Computed values

NiSi (space group Pnma), interstitial N, most stable site, N next to 2 Si and 3 Ni, N taken from N2 gas by PBEsol on rescaled r2SCAN geometries (remark: not checked against measurements) => solution energy (without zero-point energy) 1.74 eV, solution energy (with zero-point energy from r2SCAN) 1.78 eV
single Mo impurity in hydrogenated a-SiC with 42% H, charge state +1, E_F at midgap, averaged over the lowest-energy site of each cell by r2SCAN+rVV10 on r2SCAN geometries (remark: not checked against measurements; the glass is a bond-switching model) => solution energy (against bulk Mo) 3.29 eV, solution energy (against a free Mo atom) -2.70 eV
single Al interstitial in amorphous sp² BN, charge state +1, E_F at midgap, averaged over the lowest-energy site of each cell by r2SCAN+rVV10 on r2SCAN geometries (remark: not checked against measurements; the glass is a bond-switching model) => solution energy (against bulk Al) -3.37 eV, solution energy (against a free Al atom) -7.11 eV
interstitially incorporated Ru in amorphous TiO2, charge state +2, E_F at midgap, averaged over the lowest-energy site of each cell by r²SCAN (remark: not checked against measurements; a learned potential made the glass) => solution energy (against bulk Ru) -0.15 eV, solution energy (against a free Ru atom) -6.42 eV